formula	case	method	remark	dopant or impurity segregation energy, bulk Mo substitutional site as zero (negative if trapped) [eV]
Zn at the bcc Mo Σ13 (510)[001] symmetric tilt boundary	ground-state interstitial site, Γ = 1/0.76 atoms/nm²	r2SCAN	this method missed its lab check	-0.31